First-principles data

compound & case & method & remark & result \\
\hline
bare Ru(0001) & O atom (in C9H9O3Ru; bonded to C; one of 3 alike) of the adsorbed product of the step Ru(dmbd)(CO)3 → C9H9O3Ru* + H* (Ru(dmbd)(CO)3 dissociates at a C-H bond of one of the diene's methyls; dmbd = 2,3-dimethylbutadiene), coverage 0.99 per nm² & RPBE ΔSCF on r2SCAN+rVV10 geometries & its lab check passed, but had no case like this; the product may have lower forms; a charge-transfer final state, so the main line may lie higher & O 1s core-electron binding energy (CEBE) from E$_{F}$ on a scale anchored to one measured line 533.26 eV \\
pristine RuAl (110) facet & O atom (bonded to S) of intact adsorbed SO2, surface concentration Γ = 1.00 nm⁻² & PBEsol ΔSCF on r2SCAN+rVV10 geometries & its lab check passed, but had no case like this & O 1s core-electron binding energy (CEBE) from E$_{F}$ on a scale anchored to one measured line 530.05 eV \\
pristine TiN (100) facet & O atom (bonded to C, and to Ti of the surface) of intact adsorbed benzaldehyde, surface concentration Γ = 0.86 nm⁻² & RPBE ΔSCF on r2SCAN+rVV10 geometries & its lab check passed, but had no case like this & O 1s core-electron binding energy (CEBE) from E$_{F}$ on a scale anchored to one measured line 530.98 eV \\
a-SiO$_{2}$ with OH coverage of 4.1 nm⁻² & surface O atom (bonded to Si, and to Si of the adsorbate; 0.5 Å below the adsorbate-free surface's top heavy atom; one of 3 alike) beside the adsorbed product of the step O-H* + (O)2SiCl2* → (O)3SiCl* + HCl (earlier: SiCl4 binds at O-H and loses Cl as HCl, then the grafted group loses Cl as HCl to another O-H), surface concentration Γ = 0.69 nm⁻² & PBEsol ΔSCF on r2SCAN+rVV10 geometries & its lab check passed, but had no case like this; one small patch, and a learned potential made the glass; the surface is metastable, as it has a lower form; the product may have lower forms & BE(O 1s) relative to E$_{vac}$ of the surface prior to adsorption (single-line experimental calibration) 538.27 eV; O 1s binding energy shift relative to the substrate peak 0.10 eV \\